First-principles data

Formula  Space group  Method  Remark  Conduction-band effective mass [m₀]
ZnCaO2  Cmcm  DFT-PBEsol  -  0.35
AlNaSe2  C2  LMBJ  doubtful: the run may have ended in a false, metastable or unconverged electronic or spin state  1.39
CoAlLi2O4  P2/m  N12  -  1.54
InAcSe2  P2_1/m  DFT-PBEsol  -  0.44